compound, symmetry, system, functional, remark, result
InP, F-43m, "ordered alloy with Y on 1 of 8 In sites, neutral In7YP8 cell of symmetry F-43m, in tension along [111], other stresses relaxed", DFT (PBEsol), -, tensile stress (true) at 1% extension 0.82 GPa; tensile stress (true) at 2.5% extension 2.09 GPa; tensile stress (true) at 5% extension 4.20 GPa; tensile stress (true) at 7.5% extension 6.25 GPa; tensile stress (true) at 10% extension 8.09 GPa; tensile stress (true) at 12.5% extension 9.62 GPa
(-111)-oriented monoclinic ZrO2 after surface hydroxylation (4.5 × 10¹⁴ OH/cm² in bridging sites), -, "N atom (bonded to H, C and N; donating an H bond to O) of intact adsorbed 1,2,4-triazole, adsorbate coverage of 0.75 per nm²", PBEsol ΔSCF on r2SCAN+rVV10 geometries, "its lab check passed, but had no case like this", BE(N 1s) relative to E_vac of the surface prior to adsorption (single-line experimental calibration) 406.21 eV
the aqueous cleavage of the Si-Si bond of SiH(SiH3)2-SiH3 (a cluster model of silicon) by HF with acetic acid, -, "3 further explicit waters, etchant at 1 mol/L, its parts already together, associative path", PBE0-D3(BJ)/SMD//B3LYP-D4, this method missed its lab check, Gibbs free energy of the reactant complex relative to the separated reactants at 25 °C 22.7 kJ mol⁻¹
niobium adatom on Si-terminated NbSi2(10-12) bearing 15.6 preadsorbed Si atoms per square nanometre, -, simulation cell of 1.53 nm² in the surface plane, rev-vdW-DF2, this method missed its lab check on clean surfaces; the surface itself rearranges; the layer rearranges into a lower form than its reference; an adsorbed state may be short-lived; the layer has a lower arrangement that the search missed; the layer is metastable, formation energy referenced to solid Nb -0.99 eV; weakening of adsorption relative to the clean surface (positive if weaker) -1.29 eV
amorphous In-Ga-Zn-O (In:Ga:Zn = 1:4:1), -, "O atom (bonded to 1 In, 2 Ga and 1 Zn; 2.99 Å from the defect) at an O vacancy holding two H (charge +2; as one H on metal and a hydroxyl; the missing O was bonded to 1 In, 1 Ga and 1 Zn; nearest metals Ga at 2.0 Å, In at 2.2 Å, Zn at 2.2 Å, Ga at 3.2 Å and Ga at 3.8 Å)", DFT (r2SCAN), "not checked against measurements; a learned potential made the glass; without the cell's charged background, about 0.2 eV higher per unit of positive charge; with the core hole its sign may differ", "O 1s binding energy shift in the initial-state approximation, relative to the O mean in the pristine film 0.51 eV; initial-state O 1s core-level shift (CLS) from the same atom's binding energy in the pristine structure -0.06 eV"
monoclinic HfO2, No. 14, "Cu–Sn complex (Cu_i–Sn_Hf), charge +2, spin 1/2, about C1 symmetry, nucleus: Cu with 4 O at 1.90 to 1.93 Å, 1 Sn at 2.53 Å and 1 Hf at 2.56 Å, part of the defect and with the most spin", hybrid DFT (HSE06), "transition-metal guests' couplings missed their lab check; much of the isotropic part may be the PAW potential's error; the orbital term is left out, and may be large", isotropic ⁶³Cu HFCC -369 MHz
the reaction AlI3* → AlI2* + I* on Al/Ir-terminated IrAl(110) precovered with 15.6 Ir per nm², -, 1.02 nm² cell, r2SCAN+rVV10//rev-vdW-DF2, the same calculation in rev-vdW-DF2 missed its lab check on clean surfaces' barriers, "Ea,app (from the gas-phase reactant) -3.85 eV"
"V_Al near the Al0.5Ga0.5N/GaN(0001) interface, with the Al0.5Ga0.5N pseudomorphic", -, "interface 1 (Ga-polar (0001) GaN vs Al0.5Ga0.5N), 1.6 Å into Al0.5Ga0.5N, 4 N nearest neighbours", hybrid DFT (HSE06), one site in one model; the defect moves or rebonds away from this site; this method missed its lab check, thermodynamic charge-state transition energy (+3/0) from the valence band top of GaN 0.87 eV; energy from the +3/0 defect transition level up to the GaN CBM 2.35 eV; thermodynamic charge-state transition energy (+3/0) from the valence band top of Al0.5Ga0.5N 1.19 eV; energy from the +3/0 defect transition level up to the Al0.5Ga0.5N CBM 2.96 eV
Cu substituting for Si at the coincidence interface of Si-terminated CoSi2(111) with Si-terminated 3C-SiC(111), -, "one solute atom per 1.10 nm², matched at 9:13 surface cells, rotated by 13.9°, SiC strained by 1.5% and 1.5%", RPBE, "the same calculation in r2SCAN missed its lab check; an idealized interface, with no sites tried inside the SiC", "change in ideal work of separation per segregant atom, Rice-Wang thermodynamic model, segregant on the CoSi2 fracture surface (negative if embrittling) 0.17 eV"
α-cristobalite SiO2(101) with a single-silanol density of 4.9 nm⁻², -, "gain peak (mostly the antisymmetric C-H stretch of CH3 bonded to N) in the infrared difference spectrum (after less before, reacting groups only, field normal to the surface, 20 cm-1 line width) of the step O-SiMe3* + Sn(NMe2)4 → O-Sn(NMe2)3* + SiMe3(NMe2) (earlier: SiMe3(NMe2) binds at O-H and loses NMe2 as HNMe2), lateral cell size 1.6 nm²", r2SCAN+rVV10, such values missed their lab check in r2SCAN+rVV10; the product may have lower forms, harmonic vibrational frequency 3026 cm-1
amorphous In-Ga-Zn-O (In:Ga:Zn = 1:1:4), -, "O atom (bonded to 2 In and 1 Zn; to 2 In and 2 Zn without the defect; 3.18 Å from the defect) at an O vacancy (charge +2; the missing O was bonded to 1 In, 1 Ga and 2 Zn; nearest metals Zn at 2.6 Å, In at 2.6 Å, Ga at 2.7 Å, Zn at 2.8 Å and Ga at 3.2 Å)", HSE06 on r2SCAN geometries, "such values missed their lab check; a learned potential made the glass; the sign means little, as η is near 1", C_Q(¹⁷O) 4.42 MHz
amorphous In-Ga-Zn oxide (In:Ga:Zn = 5:1:6), -, "Zn atom (bonded to 5 O; 3.60 Å from the defect) at an O vacancy holding two H (charge 0; as two H on metals; the missing O was bonded to 1 In and 2 Zn; nearest metals Zn at 1.9 Å, In at 2.1 Å, Zn at 2.1 Å, Zn at 2.8 Å and Zn at 3.0 Å)", HSE06 on r2SCAN geometries, such values missed their lab check; a learned potential made the glass; includes a lasting rearrangement of the glass, electric quadrupole interaction constant C_Q(⁶⁷Zn) 13.0 MHz
cubic ordered Mg0.75Cd0.25Te, No. 215, "P at the Te position, ordered phase of the alloy", r2SCAN+rVV10 with HSE06 band edges + a polaron self-interaction correction, a charge may not be stable; this method missed its lab check on levels, ZPL energy for electron capture by the 0 charge state 2.05 eV; structural relaxation energy after a defect of charge 0 captures an electron 0.42 eV; average phonon energy ⟨ħω⟩ for electron trapping at a defect of charge 0 30 meV; Huang–Rhys factor (lower bound) for electron capture in the 0 charge state 14.0; classical energy barrier to non-radiative electron capture by the defect in charge state 0 1.59 eV; photoluminescence linewidth at 300 K for recombination of a conduction-band electron with the defect in charge state 0 0.37 eV
"atomic chlorine on the Si-terminated (011) surface of PtSi (lattice axes b < a < c), precovered with 6.3 Cl atoms per nm²", -, simulation cell of 1.58 nm² in the surface plane, rev-vdW-DF2, "this method missed its lab check on clean surfaces; the layer rearranges into a higher form than its reference, and a lower one may exist", E_ads (negative if bound) -2.46 eV; weakening of adsorption relative to the clean surface (positive if weaker) 1.36 eV
2H-WSe2 (P63/mmc) with Sb on 6.25% of the Se sites (2.0×10²¹ cm⁻³), -, "bulk layered crystal, periodic array of neutral dopants, at the undoped r2SCAN+rVV10 lattice, no spin-orbit coupling", HSE06 on r2SCAN+rVV10 geometries, not checked against measurements, "energy of the VBM above the Fermi level for the undoped host at the same hole concentration, assuming rigid bands 0.462 eV; density of states at EF with the host bands unperturbed and EF shifted to give the same hole concentration 1.1e+22 per eV per cm³"
"Al2O3 (amorphous, bare surface)", -, "P atom (bonded to 3 H, and to Al of the surface) of intact adsorbed PH3, adsorbate coverage of 0.90 per nm²", r2SCAN ΔSCF on r2SCAN+rVV10 geometries, "its lab check passed, but had no case like this; one small patch, and a learned potential made the glass", BE(P 2p3/2) relative to E_vac of the surface prior to adsorption (single-line experimental calibration) 137.97 eV
reaction Hf(CpH)Cl* → Hf(CpH)* + Cl* on Hf/N-terminated HfN(100), -, -, harmonic transition-state theory on RPBE//rev-vdW-DF2, -, "log10(k1/s⁻¹), forward step, T = 200 °C 3.3; log10(k1/s⁻¹), forward step, T = 300 °C 5.0; log10(k1/s⁻¹), forward step, T = 400 °C 6.1; common logarithm of the rate constant of the back reaction in s⁻¹ per site, at 300 °C and unit coverages 7.7"
SiO2 on Si(110), -, O atom (bonded to 2 Si at 1.60 to 1.65 Å with an angle of 159°; 2.9 Å from the defect's centre; 0.4 Å into the amorphous SiO2 from the interface) at interstitial H (charge -1; 1.1 Å into the amorphous SiO2 from the interface) in a stack, HSE06 ΔSCF, atoms' shifts narrowly missed their lab check; one small model of the interface, core-level shift (CLS) of O 1s from its mean binding energy inside the pristine (defect-free) amorphous SiO2 -1.48 eV
clean 2×1-reconstructed Si0.25Ge0.75(001) surface, -, "band of the rock of CH3 bonded to Si (mixed with the wag of SiH2 bonded to C and Si; 2 modes per cell) at the reacting site after the step SiH3CH3(g) → SiH2CH3* + H* (at the two atoms of one dimer (bare Si and bare Si)), lateral cell size 2.5 nm²", DFT (PBEsol), "not checked against measurements; the product may have lower forms; rough, from few k-points", IR intensity per cell summed over both in-plane directions 210 km/mol
rock-salt PbSe, -, Ir at the Pb position, DD-RSH-CAM + a hydrogenic model with r2SCAN's band mass, "spin-orbit coupling matters here, and is left out; less sure for a partly filled d or f shell; this method missed its lab check", ε(0/1+) − Ev 0.54 eV; Ec − ε(0/1+) 0.00 eV
Mn bulk diffusion in Mo (bcc), -, -, RPBE, the same calculation in r2SCAN missed its lab check, total activation energy for diffusion 3.83 eV
diamond (C), -, "C–As complex (C_i–As_C), charge +2, spin 1/2, about Cs symmetry, nucleus: C with 3 C at 1.31 to 1.40 Å, part of the defect, 1.31 Å from the atom with the most spin", hybrid DFT (HSE06), -, ¹³C hyperfine tensor eigenvalue with the smallest absolute value -20.5 MHz; ¹³C hyperfine principal value A2 (intermediate in magnitude) -23.4 MHz; ¹³C hyperfine principal value Azz (largest in magnitude) -29.2 MHz; core-polarization contribution to the ¹³C isotropic hyperfine coupling constant 1.61 MHz
CH2-bridged OSG (SiCOH) with CH2 at 25% of the bridging sites (modeled as Si32C16O48H32), -, "reaction Si-O + CH3OH → Si-OCH3 + H-O of one molecule with one Si-O bond, attack at the Si of one SiO3C1 unit, 1.62 Å bond taken as typical, leaving O shared by 2 Si with a bridging angle of 143°", PBE0-D3(BJ) on r2SCAN+rVV10 geometries, not checked against measurements; the glass is a bond-switching model, encounter complex energy relative to the infinitely separated molecule and glass -0.54 eV
surface reaction Al(CH3)2Cl2_ads → Al(CH3)Cl2_ads + CH3_ads at the Al/Ru-terminated (110) surface of RuAl, -, -, harmonic transition-state theory on RPBE//rev-vdW-DF2, further bonds break past the saddle, "common logarithm of the rate constant of the back reaction in s⁻¹ per site, at 300 °C and unit coverages 7.0"